alpha-AgAlO<sub>2</sub>, P-for-O substitution, 1 in 26
functional: PBE0
net μ<sub>spin</sub> per cell: 1 Bohr magnetons
largest local spin magnetic moment μ<sub>spin</sub>: 0.382 Bohr magnetons

calcium yttrium silver selenide (Ca<sub>2</sub>YAgSe<sub>4</sub>) (space group P2/m), Br-for-Se substitution (next to 2 Ag, 3 Ca and 1 Y), 1 in 16
functional: SOGGA11
remark: doubtful
net μ<sub>spin</sub> per cell: 0.352 Bohr magnetons
largest local spin magnetic moment μ<sub>spin</sub>: 0.039 Bohr magnetons

chalcopyrite CuBS<sub>2</sub>, Fe-for-B substitution, 1 in 8
functional: r2SCAN+rVV10
net μ<sub>spin</sub> per cell: 5 Bohr magnetons
largest local spin magnetic moment μ<sub>spin</sub>: 3.446 Bohr magnetons

strontium gallium fluoride (SrGaF<sub>5</sub>) (space group C2/c), O-for-F substitution (site 3 of 3), 1 in 20
functional: r2SCAN+D3(BJ)
net μ<sub>spin</sub> per cell: 1 Bohr magnetons
largest local spin magnetic moment μ<sub>spin</sub>: 0.832 Bohr magnetons

rubidium sodium magnesium phosphide (RbNaMg<sub>2</sub>P<sub>2</sub>) (space group P4mm), neutral missing P atom (site 1 of 2), 24-atom cell
functional: DFT-PBEsol
remark: doubtful: the moment doesn't fit the electron count, so bands are partly filled on this k-mesh
net μ<sub>spin</sub> per cell: 0.653 Bohr magnetons
largest local spin magnetic moment μ<sub>spin</sub>: 0.024 Bohr magnetons

ZrGe<sub>2</sub>N<sub>4</sub> (space group R3m), Ga-for-Ge substitution (3-fold site), 1 in 8
functional: DFT-PBEsol
remark: doubtful: the moment doesn't fit the electron count, so bands are partly filled on this k-mesh
net μ<sub>spin</sub> per cell: 0.788 Bohr magnetons
largest local spin magnetic moment μ<sub>spin</sub>: 0.052 Bohr magnetons

sodium strontium tantalum oxide (NaSr<sub>3</sub>TaO<sub>6</sub>) (space group R-3c), neutral missing Sr atom, 44-atom cell
functional: vdW-DF2
net μ<sub>spin</sub> per cell: 1.992 Bohr magnetons
largest local spin magnetic moment μ<sub>spin</sub>: 0.418 Bohr magnetons

Y6MoO12 (space group R-3), P substituting for O (next to 4 Y), 1 in 36
functional: DFT-r2SCAN
net μ<sub>spin</sub> per cell: 1 Bohr magnetons

Zn3PBrI2 (space group Pm), Ga substituting for Zn (site 3 of 3), 1 in 12
functional: r2SCAN+D4
net μ<sub>spin</sub> per cell: 1 Bohr magnetons
largest local spin magnetic moment μ<sub>spin</sub>: 0.240 Bohr magnetons

Ga<sub>2</sub>Al<sub>2</sub>P<sub>3</sub>As (space group Pm), neutral missing P atom (site 3 of 3), 32-atom cell
functional: DFT-r2SCAN
remark: doubtful
net μ<sub>spin</sub> per cell: 0.333 Bohr magnetons
largest local spin magnetic moment μ<sub>spin</sub>: 0.066 Bohr magnetons

BaSb<sub>2</sub>B<sub>2</sub>O<sub>7</sub> (space group R32), Hg-for-B substitution, 1 in 6
functional: DFT-r2SCAN
net μ<sub>spin</sub> per cell: 1 Bohr magnetons
largest local spin magnetic moment μ<sub>spin</sub>: 0.162 Bohr magnetons

barium gold indium oxide (Ba<sub>2</sub>AuInO<sub>4</sub>) (space group P4/mmm), neutral missing Ba atom, 32-atom cell
functional: DFT-r2SCAN
remark: doubtful: the moment doesn't fit the electron count, so bands are partly filled on this k-mesh
net μ<sub>spin</sub> per cell: 1.779 Bohr magnetons
largest local spin magnetic moment μ<sub>spin</sub>: 0.161 Bohr magnetons

iron niobium oxide (FeNbO<sub>4</sub>) (space group C2/m), N-for-O substitution (site 2 of 4), 1 in 24
functional: DFT-r2SCAN
remark: not the ground state
net μ<sub>spin</sub> per cell: 29 Bohr magnetons
largest local spin magnetic moment μ<sub>spin</sub>: 4.013 Bohr magnetons

VB<sub>2</sub>F<sub>8</sub> (space group C2/m), neutral missing B atom, 33-atom cell
functional: Hartree-Fock
net μ<sub>spin</sub> per cell: 6 Bohr magnetons
largest local spin magnetic moment μ<sub>spin</sub>: 1.785 Bohr magnetons

gold silver fluoride (AuAgF<sub>6</sub>) (space group P312), neutral native Ag interstitial, 24-atom cell
functional: vdW-DF
remark: doubtful
net μ<sub>spin</sub> per cell: 0.001 Bohr magnetons
largest local spin magnetic moment μ<sub>spin</sub>: 0.000 Bohr magnetons

wolframite-type InVO4 (space group P2/c), Cu substituting for In, 1 in 4
functional: rMS-RPBEl
net μ<sub>spin</sub> per cell: 2 Bohr magnetons
largest local spin magnetic moment μ<sub>spin</sub>: 0.884 Bohr magnetons

zinc tungsten oxide (ZnWO<sub>4</sub>) (space group P2/c), As-for-W substitution, 1 in 4
functional: DFT-r2SCAN
net μ<sub>spin</sub> per cell: 1 Bohr magnetons
largest local spin magnetic moment μ<sub>spin</sub>: 0.252 Bohr magnetons

strontium lanthanum cobalt hydride (SrLaCoH<sub>6</sub>) (space group F-43m), neutral missing Co atom, 36-atom cell
functional: rev-vdW-DF2
remark: doubtful
net μ<sub>spin</sub> per cell: 0.409 Bohr magnetons

rutile SnO<sub>2</sub> (space group P4<sub>2</sub>/mnm), Na-for-Sn substitution, 25% Na
functional: PBEsol+SOC
remark: doubtful
net μ<sub>spin</sub> per cell: 0.001 Bohr magnetons
largest local spin magnetic moment μ<sub>spin</sub>: 0.000 Bohr magnetons

BiSeO (space group I4/mmm), As-for-Se substitution, 1 in 10
functional: r2SCAN+D4
net μ<sub>spin</sub> per cell: 1 Bohr magnetons
largest local spin magnetic moment μ<sub>spin</sub>: 0.186 Bohr magnetons

thallium zinc chloride (TlZnCl<sub>3</sub>) (space group Cc), Te-for-Cl substitution (site 2 of 3), 1 in 18
functional: DFT-r2SCAN
net μ<sub>spin</sub> per cell: 1 Bohr magnetons
largest local spin magnetic moment μ<sub>spin</sub>: 0.444 Bohr magnetons

SbVO<sub>4</sub> (space group I4<sub>1</sub>md), neutral missing vanadium atom, 24-atom cell
functional: DFT-r2SCAN
net μ<sub>spin</sub> per cell: 3 Bohr magnetons
largest local spin magnetic moment μ<sub>spin</sub>: 0.900 Bohr magnetons

cerium aluminum nitride (Ce<sub>3</sub>AlN) (space group Pm-3m), Pb-for-Al substitution, 1 in 7
functional: DFT-HSE06
net μ<sub>spin</sub> per cell: 21.87 Bohr magnetons
largest local spin magnetic moment μ<sub>spin</sub>: 0.987 Bohr magnetons

Li2CdGeO4 (space group Pmn21), Bi substituting for Ge, 1 in 4
functional: BLYP
net μ<sub>spin</sub> per cell: 1 Bohr magnetons
largest local spin magnetic moment μ<sub>spin</sub>: 0.193 Bohr magnetons

scheelite-type HfGeO<sub>4</sub>, Ru-for-Hf substitution, 12.5% Ru
functional: DFT-r2SCAN
net μ<sub>spin</sub> per cell: 2 Bohr magnetons

L12 Ni<sub>3</sub>Al, Au-for-Al substitution, 1 in 8
functional: DFT-PBEsol
remark: doubtful
net μ<sub>spin</sub> per cell: 6.343 Bohr magnetons

Ni<sub>2</sub>SiO<sub>4</sub> spinel, C-for-O substitution, 3.12% C
functional: HLE17
net μ<sub>spin</sub> per cell: 30 Bohr magnetons
largest local spin magnetic moment μ<sub>spin</sub>: 1.601 Bohr magnetons

K4IrO4 (space group C2/m), Cl substituting for O, 1 in 16
functional: DFT-r2SCAN
net μ<sub>spin</sub> per cell: 11 Bohr magnetons
largest local spin magnetic moment μ<sub>spin</sub>: 1.359 Bohr magnetons

K<sub>3</sub>WO<sub>3</sub>F<sub>3</sub> (space group R3), N-for-O substitution, 1 in 9
functional: DFT-r2SCAN
net μ<sub>spin</sub> per cell: 1 Bohr magnetons
largest local spin magnetic moment μ<sub>spin</sub>: 0.612 Bohr magnetons

magnesium molybdenum oxide (Mg<sub>3</sub>MoO<sub>6</sub>) (space group R3), neutral Mg antisite on the Mo site, 70-atom cell
functional: optB88-vdW
net μ<sub>spin</sub> per cell: 4 Bohr magnetons
largest local spin magnetic moment μ<sub>spin</sub>: 0.424 Bohr magnetons

ordered Ga<sub>0.25</sub>Al<sub>0.75</sub>Sb (space group Cc), Ti-for-Al substitution (site 1 of 3), 1 in 12
functional: DFT-PBEsol
net μ<sub>spin</sub> per cell: 1 Bohr magnetons
largest local spin magnetic moment μ<sub>spin</sub>: 0.826 Bohr magnetons

zinc telluride (ZnTe), vanadium-for-Zn substitution, 25% V
functional: DFT-r2SCAN
net μ<sub>spin</sub> per cell: 3 Bohr magnetons
largest local spin magnetic moment μ<sub>spin</sub>: 2.667 Bohr magnetons